| compound | symmetry | case | method | remark | ΔE<sub>f</sub> [eV] |
|---|---|---|---|---|---|
| Al<sub>3</sub>As<sub>2</sub>Sb | Imm2, No. 44 | neutral antisite Sb on the As sublattice (Sb<sub>As</sub>), 30-atom cell, from the pure elements | PBEsol | - | 0.7 |
| AlIn<sub>5</sub>P<sub>4</sub>As<sub>2</sub> | P3m1, No. 156 | neutral native In interstitial (In<sub>i</sub>), 36-atom cell, from the pure elements | PET-OMAD-S (machine-learned potential) | - | 2.0 |
| InGaPAs | R3m | neutral Ga interstitial, under +1.5% of biaxial strain in the (0001) plane (on the ordered crystal's own axes), 28-atom cell, from the pure elements | MS2 | doubtful: it includes the strain energy of another functional's geometry | 2.7 |
| 2H-SiC | P63mc | neutral Li interstitial, 36-atom cell, C-rich | PET-OMat-S (machine-learned potential) | - | 1.5 |
| CrWNb<sub>2</sub>N<sub>2</sub> | P4mm, No. 99 | neutral Nb vacancy (V<sub>Nb</sub>) (site 2 of 2), 24-atom cell, from the pure elements | PBE | - | 3.1 |
| Nb<sub>5</sub>Si<sub>3</sub> | P6<sub>3</sub>/mcm, No. 193 | neutral Nb vacancy (V<sub>Nb</sub>) (8-fold site), 32-atom cell, Nb-rich | PBE | - | 2.3 |
| rutile GeO<sub>2</sub> | - | neutral Ge vacancy (V<sub>Ge</sub>), 48-atom cell, Ge-rich | PBE | doubtful: it includes the strain energy of another functional's geometry | 11.3 |
| Sc<sub>3</sub>YB<sub>8</sub> | P6/mmm, No. 191 | neutral C interstitial (C<sub>i</sub>), 24-atom cell, from the pure elements | LDA | doubtful: it includes the strain energy of another functional's geometry | 2.0 |